Computed values

Within r2SCAN+U, Ni₃Fe₄(PO₄)₆ [#2] is found to have an oxygen 2p occupation number per atom of 5.1 and an occupied O 2p band center relative to the valence band maximum of -3.12 eV. Ni₇In₃ [#12] was studied in DFT (r2SCAN), where its plasma energy equals 2.60 eV, its rms Fermi velocity ⟨v_F²⟩^(1/2) equals 2.74 ×10⁵ m/s, its λ × ρ0 equals 22.4 ×10⁻¹⁶ Ω m², its smallest intraband plasma frequency equals 2.14 eV, its Drude plasma energy (maximum over directions) equals 2.94 eV and its ρ × λ (best axis) equals 19.3 ×10⁻¹⁶ Ω m². Within DFT (r2SCAN), Co2AuGe4 [R-3m] is found to have a cobalt 3d occupation number per atom of 8.0, a centre of gravity of the occupied Co 3d states with respect to the Fermi energy of -1.76 eV, a gold 5d occupation number per atom of 9.5, a centre of gravity of the occupied Au 5d states with respect to the Fermi energy of -5.06 eV, a germanium 4s occupation number per atom of 1.5 and a centre of gravity of the occupied Ge 4s states with respect to the Fermi energy of -8.91 eV. C₁₃H₁₂N₄O₂S₂ [#2] was studied in r2SCAN+rVV10, where its mean Bader charge on carbon atoms equals 0.30 e, its mean Bader charge on hydrogen atoms equals 0.08 e, its mean Bader charge on oxygen atoms equals -0.97 e, its mean Bader charge on nitrogen atoms equals -0.83 e and its mean Bader charge on sulfur atoms equals 0.25 e. Within hybrid DFT (HSE06), LaCrZr2N4 [Cmcm] is found to have a theoretical band gap of 0.00 eV. BaCa₂CoF₈ [#10] was studied in r2SCAN+U, where its average spin moment ms per Co site including the moments it induces equals 3 μB. FrEuCl3 [I4/mcm] was studied in r2SCAN+rVV10, where its net magnetic moment μ equals 1.40 μB/atom. Within DFT (r2SCAN), Ni₅Si [#189] is found to have a shortest Ni–Ni bond length of 2.44 Å and a nearest-neighbour Ni–Si distance of 2.45 Å.